Calculated properties

Compound, System, Method, Remark, Result
monoclinic HfO₂, "As-for-Hf substitution, spin-polarized, total moment 1 μB at charge state -2 and 0 μB at charge state -3", HISS, one charge is never the lowest (negative U); the same atoms are lower as another defect; the host also self-traps holes; such values missed their lab check, "E_em for hole capture at q = -3 (vertical, if radiative) 4.51 eV"
"amorphous mixed oxide of indium, gallium and zinc in the atomic proportions 1:2:1", "10 O atoms (those within 4 Å of the defect) at an O vacancy (charge +2; the missing O was bonded to 3 In; nearest metals In at 2.3 Å, In at 2.5 Å, In at 2.7 Å, Ga at 3.3 Å and Ga at 3.9 Å)", r²SCAN, "not checked against measurements; a learned potential made the glass; without the cell's charged background, about 0.2 eV higher per unit of positive charge", average initial-state O 1s BE shift vs. the same atoms in the defect-free cell 0.30 eV
monoclinic P21/c HfO₂ co-doped with La (3.12%) and Ta (3.12%) on the cation sublattice, "zero pressure, one Hf₃₀LaTaO₆₄ SQS", GGA-PBEsol, not checked against measurements, mean electronic dielectric constant 4.99
glassy InGaZnO₄, "Ga atom (bonded to 5 O; 3.35 Å from the defect) at an O vacancy holding one H (charge +1; as H on metal; the missing O was bonded to 1 In, 1 Ga and 1 Zn; nearest metals Zn at 2.0 Å, Ga at 2.0 Å, In at 2.5 Å, Ga at 2.7 Å and Ga at 3.1 Å)", LAK on r2SCAN geometries, "such values missed their lab check; a learned potential made the glass; the sign means little, as η is near 1", ⁷¹Ga quadrupolar coupling constant C_Q -9.8 MHz
Ru(N₂) → Ru + N₂ (gas phase), -, B2GP-PLYP-D3(BJ)//ωB97X-D3(BJ), not checked against measurements; an atom's spin-orbit lowering may be too small, D_0 0.72 eV
gaseous MoO2Cl(OiPr), name: chloro(isopropoxo)dioxomolybdenum, ωB97X-D3(BJ), -, largest oxygen–molybdenum–oxygen bond angle 110 deg
Cu at the coincidence interface of Al(111) with Al2-terminated α-Al2O3(0001), "area per solute 0.83 nm², supercell with 3:1 surface cells, rotation angle 30°, in-plane strains in Al₂O₃ of 2.8% and 2.8%", RPBE, "the same calculation in r2SCAN missed its lab check; an idealized interface, with no sites tried inside the Al2O3; the interface's composition is only metastable; the fracture surfaces are metastable; the conductor would break within itself first", "Δ(2γ_int) per solute atom in the Rice-Wang model, solute on the Al fracture surface (negative = embrittling) 0.08 eV"
"hcp-Ru symmetric tilt GB, GB plane (336̄1), tilt axis [11̄00]", -, RPBE, not checked against measurements; may depend on the cell's size, ideal work of separation 4.77 J/m^2
a free-standing (001) film of 2 cation layers cut from tetragonal (P42/nmc) Hf0.5Zr0.5O2, "indexed on a 3.6 × 3.6 × 5.2 Å cell, Hf and Zr in alternate planes, in-plane lattice relaxed, with areas as cut, bare, held to its symmetry", r2SCAN+rVV10, not checked against measurements; keeps its phase only while its symmetry is held, mean bond distance from surface O to its 2 nearest-neighbor cations 1.96 Å; avg. Bader charge of surface O (CN = 2) -1.22 e; mean bond distance from surface O to its 4 nearest-neighbor cations 2.22 Å; avg. Bader charge of surface O (CN = 4) -1.38 e
hexafluoroacetylacetone (enol) adsorbed on amorphous Al2O3 with 7.2 OH per nm², "coverage 0.90 per nm², intact", r2SCAN+rVV10, "not checked against measurements; one small patch, and a learned potential made the glass; the surface is metastable, as it has a lower form", "adsorption energy, defined as E(adsorbate/surface) − E(surface) − E(free adsorbate) -1.40 eV"
4H-SiC, "O interstitial defect next to a P-for-C substitution, 4H polytype, charge -1, on the C site with 4 Si at 1.89 Å, atom: Si with 1 O at 1.65 Å, 3 C at 1.91 to 1.92 Å and 1 P at 2.19 Å, 1.6 Å from the defect", r2SCAN ΔSCF, such values missed their lab check; the frozen core may make Si's shifts 10 to 20% too large, "ΔE_B(Si 2p) relative to the same site in the perfect lattice -0.77 eV; Si 2p core-level binding energy shift relative to the average over Si sites in the perfect crystal -0.75 eV; initial-state term of ΔE_B(Si 2p) (defective minus perfect crystal, same site) -0.75 eV; final-state relaxation contribution to the Si 2p BE shift from the perfect-lattice value at the same site -0.02 eV"
Si, "Mo interstitial defect, charge +1, spin 1/2, about C3v symmetry, nucleus: Mo with 10 Si at 2.43 to 2.80 Å, part of the defect and with the most spin", HSE, sensitive to the k-mesh, Voronoi spin population of the atom 0.467 electrons; l = 0 projected spin population in the atom's PAW sphere 0.002 electrons; integrated d spin density inside the atomic PAW sphere 0.370 electrons
gas-phase bond fission of B₂Br₄ yielding BBr₂BBr + Br, parent molecule: diboron tetrabromide, B2GP-PLYP-D3(BJ)//ωB97X-D3(BJ), not checked against measurements, D_0 3.89 eV
O vacancy with added 2 H near the interface of orthorhombic Hf0.5Zr0.5O2(100) on amorphous SiO2, "0.3 Å from interface 1, on the orthorhombic Hf₀.₅Zr₀.₅O₂ side", r²SCAN, one site in one model; the passivant doesn't stay bonded at the defect; not checked against measurements, binding energy (positive if bound) relative to 2 separate atoms of interstitial H 2.8 Å into the amorphous SiO2 (Fermi level at the VBM of orthorhombic Hf0.5Zr0.5O2) -0.02 eV
reaction MoF6(g) + 7 SiHCl3(g) → MoSi2(s) + 7/2 SiCl4(g) + 3/2 SiF4(g) + 7 HCl(g), -, ωB97M(2) with measured sublimation enthalpies and rev-vdW-DF2's formation energy of the solid, the same calculation in ωB97M-V missed its lab check, ΔH_298K for the reaction -4.27 eV
otherwise clean germanium (001)-(2×1) surface, "reaction SiH2* → SiH* + H* (decomposition of an adsorbed fragment; the group's H moves to a surface Ge atom that is bonded to its site) bridging neighbouring atoms of two dimers in one row (Ge and Sn), slab model with a 2.56 nm² lateral cell", r2SCAN+rVV10, not checked against measurements; other bonds change too; the initial surface has a lower form; the surface rearranged as it relaxed, reaction energy (negative = exothermic) 0.60 eV